amorphous SiO2 surface with 4.1 OH groups per nm², band of the Si-O stretch of OH bonded to Si (mixed with the motion of the slab's own bonds; 4 modes per cell) at the reacting site before the step O-H* + Hf(NEtMe)4 → O-Hf(NEtMe)3* + HNEtMe, 1.5 nm² cell | r2SCAN+rVV10 (remark: one small patch, and a learned potential made the glass) | average bond length for the stretching mode 1.619 Å | axial component of the bond's Cartesian interatomic force constant 28.0 eV/Å² | proportion of the band due to the named motion 62 %
pristine Si(001)(2×1), band of the Sb-H stretch of SbH2 bonded to Si (the higher in wavenumber of 2 such; one mode per cell) at the reacting site after the step SbH3(g) → SbH2* + H* (at the two atoms of one dimer (bare Si and bare Si)), 2.4 nm² cell | DFT (PBEsol) (remark: the product may have lower forms) | average bond length for the stretching mode 1.739 Å